Simulation summary

When Ba4Cu2AsP (P2/m) is calculated with GGA-PBEsol (remark: doubtful: two programs disagree under PBEsol), the hole mass (harmonic mean over directions) is 1.452 m_e.